Calculated properties

crystal, symmetry, case, theory, remark, result
aqueous-phase HCl attack that cleaves the Al–O bond of the Al-silicate model cluster Al(OH)2(H2O)-OSi(OH)3, -, "reactants plus 3 explicit H2O, preformed etchant complex conc. 1 M, incoming group attaches to the metal first", ωB97M-V/C-PCM//B3LYP-D4, "this method missed its lab check; the metal has fewer neighbors than in many solids, so may react far more easily than its film; the metal may hold too few waters; ωB97M-V's barriers on metals are below measured ones; forms with a further bridge, which can be much lower, were left out", "Gibbs energy barrier at 25 °C (largest rise from the reactants or any minimum reached first) 57.1 kJ/mol; log10 of the Eyring rate per bond in s⁻¹ (25 °C, 1 mol/L of preassociated etchant) 2.8"
MoSi2, "I4/mmm, tetragonal", "freestanding 1.17-nm-thick (001)-oriented thin film, 9-atomic-layer slab, Si-terminated on both sides, unrelaxed spacing of 1.29 Å to the subsurface Mo layer, ordered N adlayer of 9.7 atoms/nm² on the top surface", r2SCAN, -, height of N above the film's highest atom 0.57 Å; shortest distance from adsorbed N to Si 1.70 Å
bare (110)-oriented molybdenum surface, -, "N atom (bonded to 2 C and W) of intact adsorbed W(NtBu)2(NMe2)2, coverage = 0.65/nm2", PBEsol ΔSCF on r²SCAN+rVV10 geometries, "not checked against measurements; partly dissociated, with a bond stretched by over 18%; at best metastable, as a reacted form is lower", "core-level N 1s binding-energy shift (relative to N bonded to 2 C and W in gaseous W(NtBu)2(NMe2)2, after adding the adsorbate-free surface's work function) -0.48 eV"
CH3 adsorbed on bare monoclinic ZrO2(-111), -, "coverage 0.75 per nm², intact", r²SCAN+rVV10, -, deformation energy of the surface 0.03 eV; deformation energy of the adsorbate 0.01 eV; interaction energy of the deformed adsorbate and surface -0.52 eV; nonlocal dispersion term of the adsorption energy -0.14 eV; zero-point energy change on adsorption 0.08 eV; highest harmonic wavenumber of the adsorbate 3261 cm-1
"amorphous multicomponent oxide with In, Ga and Zn cations in a mole ratio of 3:2:1", -, "Zn atom (bonded to 4 O at 1.92 to 2.04 Å), defect-free, melt-quenched sample 5", r²SCAN with semicore states, "such values missed their lab check; a learned potential made the glass; the sign means little, as η is near 1", quadrupole coupling C_Q of ⁶⁷Zn -19.8 MHz
cobalt substituted for nickel at the (101) twin boundary in MnP-structured NiSi, -, with 0.99 solute atoms per square nanometre, r2SCAN, a lower structure may exist; the solute's site lies off the boundary plane, "shortest Co-Si distance 2.22 Å; shortest Co-Ni distance 2.61 Å; Bader charge of the Co solute -0.70 e; expansion normal to the boundary, relative to the clean one 0.00 Å"
amorphous InGaZnO4 cooled from the melt at 3 K/ps, -, "O atom (neighbours Ga at 1.90 Å (which has 4 O), In at 2.18 Å (5 O), In at 2.27 Å (6 O), In at 2.27 Å (5 O)), defect-free, melt-quenched sample 3, broadened by 1 eV, energy scale aligned to the experimental peak of ZnO", r²SCAN with half a core hole, not checked against measurements; a learned potential made the glass, peak cross-section of the O K-edge absorption (1st of 3 peaks) 1.16 Mb; peak cross-section of the O K-edge absorption (2nd of 3 peaks) 0.95 Mb; peak cross-section of the O K-edge absorption (3rd of 3 peaks) 0.44 Mb
"silanol-terminated SiO2 (α-cristobalite, (101) face) with 4.9 single ≡Si–OH sites per nm²", -, "N atom (in a molecule with no bond to the surface; bonded to 2 C and Si; accepting an H bond from O; one of 2 alike) of intact adsorbed SiH2(NMe2)2, coverage = 0.61/nm2", r²SCAN ΔSCF on r²SCAN+rVV10 geometries, not checked against measurements, core-level N 1s binding-energy shift (relative to N bonded to 2 C and Si in gaseous SiH2(NMe2)2) 0.70 eV; initial-state part of the N 1s shift (relative to N bonded to 2 C and Si in gaseous SiH2(NMe2)2) 1.47 eV; final-state (screening) part of the N 1s shift (relative to N bonded to 2 C and Si in gaseous SiH2(NMe2)2) -0.77 eV
reaction NiCp(NO)* → Ni(Cp)* + NO* on Ni-terminated δ-Ni2Si(100) (axes b < a < c) precovered with 13.4 Si per nm², -, simulation cell of 1.05 nm² in the surface plane, rev-vdW-DF2, this method missed its lab check on clean surfaces' barriers; it binds differently on the clean surface, "energy of the transition state less that on the clean surface, both relative to the gas 0.18 eV"
Pt(CH3)2(CO)2* dissociation to Pt(CH2)(CH3)(CO)2* + H* at the (111) surface of platinum, -, -, harmonic transition-state theory on RPBE//rev-vdW-DF2, -, log10 of the forward rate constant in s⁻¹ (200 °C) 1.3; log10 of the forward rate constant in s⁻¹ (300 °C) 3.3; log10 of the forward rate constant in s⁻¹ (400 °C) 4.7; log10 of the reaction probability per collision from the gas (300 °C) -5.8
wurtzite GaN, P63mc, "interstitial Ir, charge 0, spin 1/2, about Cs symmetry, nucleus: Ir with 3 N at 1.99 to 2.44 Å and 5 Ga at 2.21 to 2.58 Å, part of the defect and with the most spin", PBEsol on HSE06 geometries, "transition-metal guests' couplings missed their lab check; the orbital term is left out, and may be large; the isotropic part lacks core polarization", axial ¹⁹³Ir hyperfine coupling b (A∥ = a + 2b) -16.1 MHz
gaseous Cu(OH)2, -, name: dihydroxocopper, binary-encounter-Bethe (BEB) theory on G0W0 levels//ωB97X-D3(BJ), not checked against measurements, total electron-impact ionization cross section at 100 eV 7.55 Å²; total electron-impact ionization cross section at 200 eV 6.93 Å²; total electron-impact ionization cross section at 500 eV 4.73 Å²; total electron-impact ionization cross section at 1000 eV 3.08 Å²
SnCl2(g) + (CH3)2NNH2(g) → Sn(CH3N(CH3)NH)Cl(g) + HCl(g), -, -, ωB97M-V//ωB97X-D3(BJ), -, reaction enthalpy at 298 K 69.4 kJ/mol; Gibbs energy of reaction at 100 °C and 1 bar 81.0 kJ/mol; Gibbs energy of reaction at 200 °C and 1 bar 84.7 kJ/mol; Gibbs energy of reaction at 300 °C and 1 bar 88.3 kJ/mol; Gibbs energy of reaction at 400 °C and 1 bar 91.8 kJ/mol
"hydrogen interstitial defect in a-In-Sn-O, In/Sn = 5/1", -, "N = 155 atoms, sample 1", r2SCAN, a learned potential made the glass; not checked against measurements; the RPA puts such levels lower in energy; the trap may ionise in a larger cell, "transition level below conduction band (+1/-1, between each charge's most stable site) -1.40 eV"
iridium interstitial in amorphous Y2Si2O7, -, midgap Fermi level, PBEsol on r²SCAN geometries, not checked against measurements; a learned potential made the glass, most stable charge state 1 e
amorphous oxide of In and Zn in the atomic ratio 1:5, -, "O atom (neighbours Zn at 1.94 Å (which has 4 O), Zn at 1.98 Å (4 O), Zn at 2.02 Å (3 O), Zn at 2.07 Å (4 O); 2.95 Å from the defect) at an O vacancy holding one H (charge +1; as H on metal; the missing O was bonded to 1 In and 3 Zn; nearest metals Zn at 2.0 Å, Zn at 2.2 Å, In at 2.6 Å, Zn at 2.7 Å and Zn at 3.2 Å)", HSE06 ΔSCF on r²SCAN geometries, "not checked against measurements; a learned potential made the glass; without the cell's charged background, about 0.2 eV higher per unit of positive charge", core-level O 1s binding-energy shift (relative to its element's mean in the defect-free film) -0.04 eV
diamond cubic Si, Fd-3m, "Ge on Si's site next to Pt on Si's site, net spin 0 μB at charge 0 and 1 μB at charge -1", HISS, "the spin is unsure; the pair isn't bound at some charges; the carrier changes its orbital on the way; from an extrapolated curve; such barriers missed their lab check, and real ones can be far lower", classical capture barrier from the configuration-coordinate curves (electron capture at charge 0) 0.07 eV
monoclinic HfO2, "P21/c, monoclinic", "W-on-Hf substitution neighboring a La-on-Hf substitution (WHf–LaHf), lowest-energy configuration for each charge state", r2SCAN, the supercell may bias an open shell's anisotropy; not checked against measurements, "slope of the formation energy with tensile biaxial strain in the (001) plane (charge -1, Fermi level at the valence band top) -233 meV/%; slope of the formation energy with tensile strain under uniaxial stress along [100] (charge -1, Fermi level at the valence band top) -117 meV/%"
silyl-transfer reaction MoO2F2 + Si2Cl6 → MoO2(SiCl3)F + SiCl3F in the gas phase, -, -, PBE0-D3(BJ)//ωB97X-D3(BJ), "not checked against measurements; a species has a lower, rearranged form", reaction enthalpy at 298 K -17.7 kJ/mol
zinc blende AlN co-doped with 16.7% Ga and 16.7% Y on the cation sites, -, "fully relaxed, single Al32Ga8Y8N48 SQS", r²SCAN+rVV10, -, volume per cation site 23.20 Å³
the reaction Al(CH3)2(Cp)* → Al(CH3)2* + (Cp)* on Al/Ru-terminated RuAl(110), -, -, optB88-vdW//rev-vdW-DF2, "the same calculation in rev-vdW-DF2 missed its lab check; an adsorbate's ring lies on the surface, and has nearly left its metal; further bonds break past the saddle", activation barrier from the adsorbed reactant 0.43 eV
w-AlN, -, "Mg-on-Al substitution neighboring a Ge-on-Al substitution (MgAl–GeAl), charge +1, spin 1/2, about Cs symmetry, nucleus: N with 3 Al at 1.91 Å and 1 Mg at 2.20 Å, with the most spin", r²SCAN on HSE06 geometries, in a test radical the isotropic part was over 25% off the all-electron value, isotropic ¹⁴N hyperfine coupling a 29.6 MHz; axial ¹⁴N hyperfine coupling b (A∥ = a + 2b) 25.6 MHz
freestanding ZnO thin film with (0001) orientation and 7 cation layers derived from the wurtzite structure (P63mc), -, "2×2 slab, 2 OH⁻ on the positive face and 2 H⁺ on the negative face, 1 Be on the Zn sublattice of the middle layers per 36 Å² cell", r²SCAN+rVV10, not checked against measurements, mean change on doping in the bond vectors of cation layer 1 (counted from the polarization's positive face) 0.01 Å; mean change on doping in the bond vectors of cation layer 2 (counted from the polarization's positive face) 0.03 Å; mean change on doping in the bond vectors of cation layer 3 (counted from the polarization's positive face) 0.07 Å; mean change on doping in the bond vectors of cation layer 4 (counted from the polarization's positive face) 0.16 Å; mean change on doping in the bond vectors of cation layer 5 (counted from the polarization's positive face) 0.09 Å; mean change on doping in the bond vectors of cation layer 6 (counted from the polarization's positive face) 0.03 Å
bare W(110), -, "C atom (bonded to 2 H, C and Ga, and to W of the surface; one of 3 alike) of intact adsorbed GaEt3, coverage 0.88 per nm²", r²SCAN ΔSCF on r²SCAN+rVV10 geometries, "not checked against measurements; at best metastable, as a reacted form is lower", "core-level C 1s binding-energy shift (relative to C bonded to 2 H, C and Ga in gaseous GaEt3, after adding the adsorbate-free surface's work function) -0.94 eV; initial-state part of the C 1s shift (relative to C bonded to 2 H, C and Ga in gaseous GaEt3, after adding the adsorbate-free surface's work function) 1.82 eV; final-state (screening) part of the C 1s shift (relative to C bonded to 2 H, C and Ga in gaseous GaEt3, after adding the adsorbate-free surface's work function) -2.76 eV"